According to PET-OMat-S (machine-learned potential), Ir2Fe in Fmmm, #69 has an isotropic shear modulus μ (Hill approximation) of 193.2 GPa, a VRH-averaged elastic modulus E of 475.0 GPa, a Poisson's ratio (Hill) of 0.229, a longitudinal sound speed in the polycrystalline material of 5.457 km/s, a transverse wave speed c_T in a polycrystalline solid of 3.234 km/s and a θ_D from elastic constants of 451.3 K.
According to MACE-MPA-0+D3(BJ) (machine-learned potential), Cu2SrGeO4 in P3_221, #154 has an isotropic shear modulus μ (Hill approximation) of 34.32 GPa, a VRH-averaged elastic modulus E of 89.28 GPa, a second-order elastic constant C11 of 116.9 GPa, a second-order elastic constant C12 of 51.35 GPa, a second-order elastic constant C13 of 54.93 GPa and a second-order elastic constant C33 of 115.4 GPa.
At the PBEsol level, Ga2CdGeAs4 in I-42m, #121 (using the CdGa2SnAs4 cell parameters) shows an isotropic shear modulus μ (Hill approximation) of 33.18 GPa, a VRH-averaged elastic modulus E of 81.54 GPa, a second-order elastic constant C11 of 81.26 GPa, a second-order elastic constant C12 of 36.20 GPa, a second-order elastic constant C13 of 33.72 GPa and a second-order elastic constant C33 of 81.44 GPa.
At the MACE-MPA-0 (machine-learned potential) level, Y6RuO12 in R-3 shows an isotropic shear modulus μ (Hill approximation) of 60.71 GPa, a VRH-averaged elastic modulus E of 158.7 GPa, a second-order elastic constant C11 of 214.0 GPa, a second-order elastic constant C12 of 110.6 GPa, a second-order elastic constant C13 of 87.14 GPa and a second-order elastic constant C33 of 233.6 GPa.
At the MACE-MPA-0 (machine-learned potential) level, Li2HAsS4 in P1, #1 shows an isotropic shear modulus μ (Hill approximation) of 9.47 GPa, a VRH-averaged elastic modulus E of 24.04 GPa, a Poisson's ratio (Hill) of 0.270, a longitudinal sound speed in the polycrystalline material of 3.711 km/s, a transverse wave speed c_T in a polycrystalline solid of 2.084 km/s and a θ_D from elastic constants of 251.2 K.
According to r2SCAN, Al3Sr3Si2SbO14 in P321, #150 has an isotropic shear modulus μ (Hill approximation) of 56.92 GPa, a VRH-averaged elastic modulus E of 146.6 GPa, a second-order elastic constant C11 of 173.2 GPa, a second-order elastic constant C12 of 74.56 GPa and a second-order elastic constant C13 of 82.43 GPa.
At the PBEsol level, Zn4RbP3 in R-3m, #166 (using the KZn4P3 cell parameters) shows an isotropic shear modulus μ (Hill approximation) of 36.97 GPa, a VRH-averaged elastic modulus E of 93.12 GPa, a second-order elastic constant C11 of 133.8 GPa, a second-order elastic constant C12 of 45.89 GPa and a second-order elastic constant C13 of 32.06 GPa.
According to rVV10, C50H48N6S2 in P-1, #2 has an isotropic shear modulus μ (Hill approximation) of 3.89 GPa, a VRH-averaged elastic modulus E of 10.41 GPa and a Poisson's ratio (Hill) of 0.336.
At the PET-OMat-S (machine-learned potential) level, Sn6ScMg in P4/mmm, #123 shows an isotropic shear modulus μ (Hill approximation) of 15.04 GPa, a VRH-averaged elastic modulus E of 41.38 GPa, a second-order elastic constant C11 of 77.38 GPa, a second-order elastic constant C12 of 41.10 GPa, a second-order elastic constant C13 of 50.11 GPa and a second-order elastic constant C33 of 63.35 GPa.
According to PET-MAD-S 1.6 (machine-learned potential), Al3B2As4Sb in Cm, #8 has an isotropic shear modulus μ (Hill approximation) of 56.06 GPa, a VRH-averaged elastic modulus E of 136.4 GPa, a Poisson's ratio (Hill) of 0.217, an empirically estimated Vickers hardness of 8.465 GPa, a longitudinal sound speed in the polycrystalline material of 5.965 km/s and a transverse wave speed c_T in a polycrystalline solid of 3.587 km/s.
At the PET-MAD-S 1.6 (machine-learned potential) level, Sc5Zn4Al in P4/mmm shows an isotropic shear modulus μ (Hill approximation) of 43.80 GPa, a VRH-averaged elastic modulus E of 109.3 GPa, a second-order elastic constant C11 of 107.3 GPa, a second-order elastic constant C12 of 53.62 GPa, a second-order elastic constant C13 of 55.17 GPa and a second-order elastic constant C33 of 105.8 GPa.
At the PET-OMat-S (machine-learned potential) level, Pd6HfGe4 in P-6m2 shows an isotropic shear modulus μ (Hill approximation) of 31.68 GPa, a VRH-averaged elastic modulus E of 88.69 GPa, a second-order elastic constant C11 of 190.9 GPa, a second-order elastic constant C12 of 115.0 GPa, a second-order elastic constant C13 of 140.2 GPa and a second-order elastic constant C33 of 155.4 GPa.
At the PBEsol level, Hg3Mg3Se5Te in P3m1, #156 (using the Cd3Hg3Se5Te cell parameters) shows an isotropic shear modulus μ (Hill approximation) of 14.41 GPa, a VRH-averaged elastic modulus E of 38.60 GPa, a second-order elastic constant C11 of 64.90 GPa, a second-order elastic constant C12 of 31.72 GPa, a second-order elastic constant C13 of 25.46 GPa and a second-order elastic constant C33 of 65.63 GPa.
At the PET-OMat-S (machine-learned potential) level, FeMn4Ta5 in P4/mmm, #123 shows an isotropic shear modulus μ (Hill approximation) of 100.3 GPa, a VRH-averaged elastic modulus E of 261.8 GPa, a second-order elastic constant C11 of 402.1 GPa, a second-order elastic constant C12 of 137.4 GPa, a second-order elastic constant C13 of 134.4 GPa and a second-order elastic constant C33 of 399.2 GPa.
According to PET-OMat-S (machine-learned potential), In2Ga3Al3As8 in P3m1 has an isotropic shear modulus μ (Hill approximation) of 33.18 GPa, a VRH-averaged elastic modulus E of 83.78 GPa, a second-order elastic constant C11 of 105.3 GPa, a second-order elastic constant C12 of 40.32 GPa, a second-order elastic constant C13 of 28.53 GPa and a second-order elastic constant C33 of 124.1 GPa.
According to LDA, Ba2LiO6Br in Fm-3m, #225 has an isotropic shear modulus μ (Hill approximation) of 62.14 GPa, a VRH-averaged elastic modulus E of 156.3 GPa, a second-order elastic constant C11 of 160.0 GPa, a second-order elastic constant C12 of 81.34 GPa and a second-order elastic constant C44 of 84.47 GPa.